First-principles data

1. Mo(OH)(ads) → MoO(ads) + H(ads) on tetragonal MoSi₂(110) (Mo/Si termination): harmonic transition-state theory on rev-vdW-DF2 (remark: this method missed its lab check on barriers) log10 of the forward rate constant in s⁻¹ (200 °C) 1.0, log10 of the forward rate constant in s⁻¹ (300 °C) 2.9, log10 of the forward rate constant in s⁻¹ (400 °C) 4.3, log10 of the backward rate constant in s⁻¹ (300 °C, per site at unit coverages) 3.0
2. elementary step NH₂* → NH* + H* at the Al/Ir-terminated (110) surface of IrAl: harmonic transition-state theory on RPBE//rev-vdW-DF2 log10 of the forward rate constant in s⁻¹ (200 °C) 3.5, log10 of the forward rate constant in s⁻¹ (300 °C) 5.2, log10 of the forward rate constant in s⁻¹ (400 °C) 6.4, log10 of the backward rate constant in s⁻¹ (300 °C, per site at unit coverages) 2.6
3. splitting of the adsorbed amidinate complex Al(CH₃CH(CH₂)CH₃)(Me-amd) into Al(Me-amd) and CH₃CH(CH₂)CH₃ adsorbates on RhAl(110) terminated by aluminum and rhodium, Me-amd: N,N'-dimethylacetamidinate: harmonic transition-state theory on optB88-vdW//rev-vdW-DF2 (remark: the same calculation in rev-vdW-DF2 missed its lab check on barriers) log10 of the forward rate constant in s⁻¹ (200 °C) 6.3, log10 of the forward rate constant in s⁻¹ (300 °C) 7.7, log10 of the forward rate constant in s⁻¹ (400 °C) 8.6, log10 of the backward rate constant in s⁻¹ (300 °C, per site at unit coverages) 8.1
4. reaction Ru(C6H6)(chd)* → Ru(cyclo[CH2CHCHCHCHCH])(C6H6)* + H* on Ru/Si-terminated CsCl-type RuSi(110), chd: 1,3-cyclohexadiene: harmonic transition-state theory on r2SCAN+rVV10//rev-vdW-DF2 (remark: the same calculation in rev-vdW-DF2 missed its lab check on barriers) log10 of the forward rate constant in s⁻¹ (200 °C) 7.1, log10 of the forward rate constant in s⁻¹ (300 °C) 8.1, log10 of the forward rate constant in s⁻¹ (400 °C) 8.9, log10 of the backward rate constant in s⁻¹ (300 °C, per site at unit coverages) 2.8, log10 of the reaction probability per collision from the gas (300 °C) -1.1
5. reaction Ti(N(CH3)2)* → Ti(CH3NCH2)* + H* on Si/Ti-terminated C54-TiSi2(131) (axes a < b < c): harmonic transition-state theory on optB88-vdW//rev-vdW-DF2 (remark: the same calculation in rev-vdW-DF2 missed its lab check on barriers; the barrier may be too low, as DFT didn't follow the whole path) log10 of the forward rate constant in s⁻¹ (200 °C) 7.1, log10 of the forward rate constant in s⁻¹ (300 °C) 8.0, log10 of the forward rate constant in s⁻¹ (400 °C) 8.7, log10 of the backward rate constant in s⁻¹ (300 °C, per site at unit coverages) 9.6
6. SiH₃OC(CH₃)(CHC(CH₃)(O))* → acac* + SiH₃* on the Si-terminated CoSi₂(111) surface, acac: acetylacetonate: harmonic transition-state theory on rev-vdW-DF2 (remark: this method missed its lab check on barriers; a lower, chelated state may have been missed) log10 of the forward rate constant in s⁻¹ (200 °C) 6.7, log10 of the forward rate constant in s⁻¹ (300 °C) 7.9, log10 of the forward rate constant in s⁻¹ (400 °C) 8.8
7. the reaction CCHCHCHCCHC* → CHCCHCHCHC* + C* on Rh(211): harmonic transition-state theory on r2SCAN+rVV10//rev-vdW-DF2 (remark: the same calculation in rev-vdW-DF2 missed its lab check on barriers; the slab's lower magnetic state isn't used) log10 of the forward rate constant in s⁻¹ (200 °C) -0.4, log10 of the forward rate constant in s⁻¹ (300 °C) 2.0, log10 of the forward rate constant in s⁻¹ (400 °C) 3.7, log10 of the backward rate constant in s⁻¹ (300 °C, per site at unit coverages) -4.0
8. reaction Al(N(CH3)2)(C2H5)2* → Al(N(CH3)2)(C2H5)* + C2H5* on Al-terminated Al3Ti(110): harmonic transition-state theory on optB88-vdW//rev-vdW-DF2 (remark: the same calculation in rev-vdW-DF2 missed its lab check on barriers; the saddle is mainly another motion than the bond's breaking) log10 of the forward rate constant in s⁻¹ (200 °C) 9.3, log10 of the forward rate constant in s⁻¹ (300 °C) 9.7, log10 of the forward rate constant in s⁻¹ (400 °C) 10.0, log10 of the backward rate constant in s⁻¹ (300 °C, per site at unit coverages) 7.7, log10 of the reaction probability per collision from the gas (300 °C) 0.0
9. the reaction Ru(chd)(CO)3* + O* → Ru(cyclo[CH2CHCHCHCHCH])(CO)3* + OH* on Ru(10-15), chd: 1,3-cyclohexadiene: harmonic transition-state theory on r2SCAN+rVV10//rev-vdW-DF2 (remark: the same calculation in rev-vdW-DF2 missed its lab check on barriers; the barrier may be far too high, as the path may not begin at the reactant's lowest pose) log10 of the forward rate constant in s⁻¹ (200 °C, per site at unit coverages) -1.1, log10 of the forward rate constant in s⁻¹ (300 °C, per site at unit coverages) 1.4, log10 of the forward rate constant in s⁻¹ (400 °C, per site at unit coverages) 3.2, log10 of the backward rate constant in s⁻¹ (300 °C, per site at unit coverages) -8.6
10. the reaction Ir(acac)(CO)2* → Ir(CH3C(O)CC(CH3)O)(CO)2* + H* on Ir(111) precovered with 5.6 CO per nm², 1.61 nm² cell, acac: acetylacetonate: harmonic transition-state theory on RPBE//rev-vdW-DF2 (remark: the reactant is unbound in this method, so this means little) log10 of the forward rate constant in s⁻¹ (200 °C) -9.1, log10 of the forward rate constant in s⁻¹ (300 °C) -5.4, log10 of the forward rate constant in s⁻¹ (400 °C) -2.7
11. loss of one N atom from adsorbed CH₂N to the surface, forming CH₂* and N*, on Al-terminated Al₃Ta(110): harmonic transition-state theory on r2SCAN+rVV10//rev-vdW-DF2 (remark: the same calculation in rev-vdW-DF2 missed its lab check on barriers) log10 of the forward rate constant in s⁻¹ (200 °C) 0.5, log10 of the forward rate constant in s⁻¹ (300 °C) 2.7, log10 of the forward rate constant in s⁻¹ (400 °C) 4.3, log10 of the backward rate constant in s⁻¹ (300 °C, per site at unit coverages) 1.4
12. BF* + H* → HF* + B* on Mo(321): harmonic transition-state theory on RPBE//rev-vdW-DF2 (remark: only an estimate, as no saddle converged) log10 of the forward rate constant in s⁻¹ (200 °C, per site at unit coverages) -4.9, log10 of the forward rate constant in s⁻¹ (300 °C, per site at unit coverages) -1.8, log10 of the forward rate constant in s⁻¹ (400 °C, per site at unit coverages) 0.4, log10 of the backward rate constant in s⁻¹ (300 °C, per site at unit coverages) 12.6